4H-silicon carbide, aluminum–boron defect pair (AlSi–BSi), 4H polytype, charge 0, on the Si site with 4 C at 1.88 to 1.89 Å and the Si site with 4 C at 1.89 to 1.90 Å, atom: B with 3 C at 1.60 to 1.66 Å, part of the defect by r2SCAN ΔSCF (remark: such values missed their lab check, which had only other elements) → initial-state B 1s binding-energy shift with respect to the B_Si defect with charge -1 0.63 eV